Computed values

With r²SCAN+SOC, we obtain for AlAsGa3Sb3 (space group Pm) a volume of 27 A^3/atom.

With r²SCAN, we obtain for cubic niobium-three-tin (+2% uniaxial strain along [111], other dimensions held) (remark: without LO-TO splitting) a maximum zone-center phonon frequency (no LO-TO splitting) of 200 cm-1.

Calculations on gray elemental selenium with HSE06+D3 yield a lowest ω_opt(Γ) (< 0 if imaginary) of 86.86 cm-1.

With PBEsol+SOC, we obtain for Ba2RuZnO6 (space group Fm-3m) (-1% uniaxial strain along [111]) (remark: not the ground state) a total magnetic moment per atom of 0.2 μB/atom.

Calculations on CuAl7 (space group P4/mmm) with BEEF-vdW yield a volume of 16 A^3/atom.

Calculations on Al2B6Zn (space group P6/mmm) with optB86b-vdW yield a formation energy from the elements of 0.0 eV per atom.

Calculations on Al2GaLaN4 (space group Pmm2) with r²SCANh yield a calculated lowest direct band-gap energy E_dir of 2.643 eV.

With LDA, we obtain for MnAl5 (space group P-62m) (+1.5% biaxial strain in the (0001) plane) (remark: without LO-TO splitting) a maximum zone-center phonon frequency (no LO-TO splitting) of 414 cm-1.